{"formula": "AgAuGa4", "sg": "P4/mmm", "xc": "r²SCAN", "lattice constant a [Å]": 4.300, "density [g/cm³]": 8.452, "mean distance to the nearest neighbour [Å]": 2.646, "mean distance from Au to its 8 nearest neighbours [Å]": 2.643}
{"formula": "moissanite-6H (silicon carbide)", "case": "+1.6% biaxial strain in the (0001) plane", "xc": "LDA", "calculated smallest direct gap [eV]": 3.159, "experiment": "unstrained SiC (3C, F-43m): smallest direct gap = 6.0 eV (298 K)"}